Mo substituting for Al at the Σ3 (112)[1-10] symmetric tilt grain boundary in CsCl-type RuAl (4.59 solute atoms per nm²) was studied in r2SCAN, where its closest Mo-Ru approach equals 2.56 Å, its closest Mo-Al approach equals 3.00 Å, its Bader charge of the Mo solute equals 0.81 e and its expansion normal to the boundary relative to the clean boundary equals 0.10 Å.
the Mo-doped (11-22)[1-100] symmetric tilt grain boundary in hcp Ru (substituting for Ru, 4.23 solute atoms per nm²) was studied in r2SCAN, where its closest Mo-Ru approach equals 2.64 Å, its Bader charge of the Mo solute equals 0.83 e and its expansion normal to the boundary relative to the clean boundary equals 0.03 Å.